Simulation summary

When Br incorporated on the Cl sublattice in a sheet of CdCl2 (cadmium chloride) (substituted fraction x = 1/24) is calculated with PET-OMat-S (machine-learned potential), the substitutional energy is 0.4 eV.